Simulation summary

DFT-LDA run on monoclinic (P21/c) HfO2 with Gd on 12.5% of the cation sites, Ge on 6.25% of the cation sites and compensating vacancies on 3.12% of the O sites, stress-free, one quasi-random Hf26Gd4Ge2O62 cell (remark: not checked against measurements; a more distorted form of the stress-free monoclinic phase is lower) finished: energy relative to the polar orthorhombic Pca2_1 phase = -5.5 meV per formula unit
r2SCAN meta-GGA run on O-deficient Ge-doped monoclinic ZrO2 (P21/c), 3.12% of cations replaced by Ge and 1.56% of O sites vacant without charge compensation, fully relaxed, single Zr31GeO63 SQS (remark: not checked against measurements) finished: energy relative to the polar orthorhombic Pca2_1 phase = -39.2 meV per formula unit
r²SCAN+rVV10 run on antipolar orthorhombic (Pbca) HfO2 with Al on 12.5% of the cation sites and Ta on 12.5% of the cation sites, stress-free, one quasi-random Hf24Al4Ta4O64 cell (remark: not checked against measurements) finished: energy relative to the polar orthorhombic Pca2_1 phase = 16.5 meV per formula unit
HSE06 on r²SCAN+rVV10 geometries run on antipolar orthorhombic (Pbca) ZrO2 with Ge on 12.5% of the cation sites, with the dopants filling adjacent cation planes in turn, normal to the polar phase's a axis, stress-free, Zr28Ge4O64 cell (remark: not checked against measurements) finished: energy relative to the polar orthorhombic Pca2_1 phase = 38.2 meV per formula unit
HSE06 on r²SCAN+rVV10 geometries run on charge-compensated Dy-doped HfO2, space group Pbcn (No. 60), 6.25% cation-site doping, 1.56% of O sites vacant, fully relaxed, single Hf30Dy2O63 SQS (remark: not checked against measurements) finished: energy relative to the polar orthorhombic Pca2_1 phase = 30.4 meV per formula unit
GGA-PBEsol run on monoclinic (P21/c) ZrO2 with Ti on 3.12% of the cation sites, stress-free, one quasi-random Zr31TiO64 cell (remark: not checked against measurements) finished: energy relative to the polar orthorhombic Pca2_1 phase = -54.2 meV per formula unit
HSE06 on r²SCAN+rVV10 geometries run on P42/nmc-phase HfO2 with 12.5% La and 6.25% Ti cation substitution, compensated by vacancies on 3.12% of the O sites, fully relaxed, single Hf26La4Ti2O62 SQS (remark: the same calculation in r2SCAN+rVV10 missed its lab check; the polar phase is strongly distorted; the tetragonal cell is distorted, and is tetragonal only on average) finished: energy relative to the polar orthorhombic Pca2_1 phase = -22.4 meV per formula unit
r²SCAN+rVV10 run on monoclinic HfO2, space group P21/c, doped with lutetium (12.5% of cation sites) and containing 3.12% compensating oxygen vacancies, fully relaxed, single Hf28Lu4O62 SQS (remark: not checked against measurements) finished: energy relative to the polar orthorhombic Pca2_1 phase = -26.0 meV per formula unit
GGA-PBEsol run on layer-doped antipolar Pbca HfO2 (12.5% Ce on a cation basis, filling in turn neighboring cation planes whose normal is the polar phase's b axis), no applied stress or strain, modeled with a Hf28Ce4O64 cell (remark: not checked against measurements) finished: energy relative to the polar orthorhombic Pca2_1 phase = -9.0 meV per formula unit
r²SCAN+rVV10 run on P42/nmc-phase HfO2 with 3.12% Al and 3.12% Sc cation substitution, compensated by vacancies on 1.56% of the O sites, fully relaxed, single Hf30AlScO63 SQS (remark: this method missed its lab check; the tetragonal cell is distorted, and is tetragonal only on average) finished: energy relative to the polar orthorhombic Pca2_1 phase = 29.5 meV per formula unit
DFT-LDA run on yttrium and titanium co-doped monoclinic Hf0.5Zr0.5O2 (P21/c) on 12.5% and 6.25% of cation sites respectively, with 3.12% of O sites vacant for charge compensation, fully relaxed, single Hf13Zr13Y4Ti2O62 SQS (remark: not checked against measurements) finished: energy relative to the polar orthorhombic Pca2_1 phase = -16.2 meV per formula unit
r2SCAN meta-GGA run on Pbcn-phase HfO2 with Ce substituting 9.38% of the cations, fully relaxed, single Hf29Ce3O64 SQS (remark: not checked against measurements) finished: energy relative to the polar orthorhombic Pca2_1 phase = 19.6 meV per formula unit
r²SCAN+rVV10 run on Nb,N-codoped t-HfO2 (P42/nmc) with 6.25% Nb on the cation sublattice and 3.12% N on the anion sublattice, fully relaxed, single Hf30Nb2O62N2 SQS (remark: this method missed its lab check) finished: energy relative to the polar orthorhombic Pca2_1 phase = 70.3 meV per formula unit
r²SCAN+rVV10 run on P42/nmc-phase Hf0.5Zr0.5O2 with 3.12% La and 3.12% Ga cation substitution, compensated by vacancies on 1.56% of the O sites, fully relaxed, single Hf15Zr15LaGaO63 SQS (remark: this method missed its lab check) finished: energy relative to the polar orthorhombic Pca2_1 phase = 13.2 meV per formula unit
r2SCAN meta-GGA run on P42/nmc-phase HfO2 with 12.5% Al and 6.25% Ti cation substitution, compensated by vacancies on 3.12% of the O sites, fully relaxed, single Hf26Al4Ti2O62 SQS (remark: the same calculation in r2SCAN+rVV10 missed its lab check; the polar phase is strongly distorted; the tetragonal cell is distorted, and is tetragonal only on average) finished: energy relative to the polar orthorhombic Pca2_1 phase = -46.2 meV per formula unit
GGA-PBEsol run on O-deficient Sn-doped monoclinic ZrO2 (P21/c), 3.12% of cations replaced by Sn and 3.12% of O sites vacant without charge compensation, fully relaxed, single Zr31SnO62 SQS (remark: not checked against measurements) finished: energy relative to the polar orthorhombic Pca2_1 phase = -52.6 meV per formula unit
GGA-PBEsol run on monoclinic (P21/c) ZrO2 with Gd on 6.25% of the cation sites and compensating vacancies on 1.56% of the O sites, stress-free, one quasi-random Zr30Gd2O63 cell (remark: not checked against measurements) finished: energy relative to the polar orthorhombic Pca2_1 phase = -40.8 meV per formula unit
GGA-PBEsol run on monoclinic (P21/c) Hf0.5Zr0.5O2 with Al on 6.25% of the cation sites and compensating vacancies on 1.56% of the O sites, stress-free, one quasi-random Hf15Zr15Al2O63 cell (remark: not checked against measurements) finished: energy relative to the polar orthorhombic Pca2_1 phase = -50.6 meV per formula unit
GGA-PBEsol run on antipolar orthorhombic ZrO2 (space group Pbca) with substitutional silicon at 6.25% of cation sites and charge-uncompensated vacancies at 1.56% of O sites, fully relaxed, single Zr30Si2O63 SQS (remark: not checked against measurements) finished: energy relative to the polar orthorhombic Pca2_1 phase = 12.9 meV per formula unit
HSE06 on r²SCAN+rVV10 geometries run on P21/c monoclinic phase of ZrO2 with Al dopants on 12.5% of cation sites and Ta co-dopants on 12.5%, fully relaxed, single Zr24Al4Ta4O64 SQS (remark: not checked against measurements) finished: energy relative to the polar orthorhombic Pca2_1 phase = -61.9 meV per formula unit
r2SCAN meta-GGA run on monoclinic ZrO2, space group P21/c, doped with lanthanum (12.5% of cation sites) and containing 3.12% compensating oxygen vacancies, fully relaxed, single Zr28La4O62 SQS (remark: not checked against measurements; the polar phase is strongly distorted) finished: energy relative to the polar orthorhombic Pca2_1 phase = -8.5 meV per formula unit
r²SCAN+rVV10 run on monoclinic (P21/c) ZrO2 with Sc on 3.12% of the cation sites and Ta on 3.12% of the cation sites, stress-free, one quasi-random Zr30ScTaO64 cell (remark: not checked against measurements) finished: energy relative to the polar orthorhombic Pca2_1 phase = -35.2 meV per formula unit
HSE06 on r²SCAN+rVV10 geometries run on tetragonal (P42/nmc) phase of HfO2 doped with Mg on 9.38% of cation sites, with 4.69% of the O sites vacant for charge compensation, fully relaxed, single Hf29Mg3O61 SQS (remark: the same calculation in r2SCAN+rVV10 missed its lab check; the tetragonal cell is distorted, and is tetragonal only on average; nearer to cubic than to tetragonal) finished: energy relative to the polar orthorhombic Pca2_1 phase = -25.3 meV per formula unit
r²SCAN+rVV10 run on antipolar Pbca phase of HfO2 with Sc and Nb substituted on 3.12% and 3.12% of the cation sites, respectively, fully relaxed, single Hf30ScNbO64 SQS (remark: not checked against measurements) finished: energy relative to the polar orthorhombic Pca2_1 phase = -19.3 meV per formula unit